formula, space group, case, method, result, experimental value
Al3Mn, I4/mmm, "double counting: fixed, bands: r2scan, kelvin: 600", r²SCAN+DMFT at 600 K with a fixed double counting, magnetic-ion PDOS normalized to the total DOS at the poorer DMFT gap edge (0 when the gap is absent or determined by a wide band) 0.00 %, -
Ag2InGe, P21/m, -, r2SCAN, density 8.26 g cm⁻³; energy above the lowest-energy combination of other phases 29 meV per atom; cohesive energy (E_coh) 3.02 eV per atom; D(EF) 0.21 per eV per atom, -
CaHf5Pd, C2/m, -, r2SCAN, formation energy from the elements -0.17 eV per atom, -
magnesium aluminate, Pmn21, -, r2SCAN, electronic part of the relative permittivity at the r²SCAN level 2.59, MgAl2O4 (Fd-3m): electronic permittivity = 3 (square of refractive index)
HfN4Si2, C2/c, -, r2SCAN, density 6.37 g cm⁻³; cohesive energy (E_coh) 6.33 eV per atom, -
Mg2NNbO5Ti, P1, -, r2SCAN, elastic shear modulus 83 GPa; tensile modulus 214 GPa, -
(001)-oriented B2Ba2F14Si surface, C2/m, -, r2SCAN, valence band maximum below the vacuum level 10.76 eV, -
Mo4Ir5Ge, Amm2, -, r2SCAN, density 15.90 g cm⁻³; energy above the lowest-energy combination of other phases 83 meV per atom; cohesive energy (E_coh) 6.46 eV per atom; D(EF) 0.56 per eV per atom, -
F8SeSi, P-3, -, r²SCAN+rVV10, density 3.13 g cm⁻³; energy above the lowest-energy combination of other phases -15 meV per atom; cohesive energy (E_coh) 4.09 eV per atom, -
Ba3In2Sb4, Pnma, spin polarization neglected, r2SCAN, density 5.52 g cm⁻³; cohesive energy (E_coh) 3.17 eV per atom, -
calcium nickel nitride, P42/mmc, "double counting: following, bands: pbesol, kelvin: 600", "PBEsol+DMFT at 600 K, paramagnetic", band gap of the paramagnetic state from DMFT 0.0 eV; Sommerfeld parameter γ per f.u. in dynamical mean-field theory (DMFT) 5.4 mJ/(mol K²); maximum persistent local magnetic moment along one axis in the paramagnetic state (DMFT) 0.20 μ_B; largest equal-time local moment along one axis in DMFT 1.03 μ_B, -
AlMoS5Zr, R3m, -, r2SCAN, formation energy from the elements -1.33 eV per atom, -